First-principles data

MgSrK2Sb2 [Pmc21, #26] by r²SCAN+rVV10 → κL along a at room temperature (BTE, r2SCAN) 1.64 W/m-K, lattice contribution to the thermal conductivity along b at room temperature (Boltzmann transport, r2SCAN meta-GGA) 0.87 W/m-K, lattice contribution to the c-axis thermal conductivity at room temperature from Boltzmann transport theory at the r2SCAN level 1.37 W/m-K, r2SCAN BTE mean free path Λ50 at 50% thermal conductivity accumulation at room temperature 19.3 nm, Tr(κL)/3 of the isotopically pure material at room temperature (BTE, r2SCAN functional) 1.31 W/m-K, τ_4ph⁻¹/τ_tot⁻¹ for heat-carrying modes (r2SCAN-BTE, T = 300 K) 8.7 %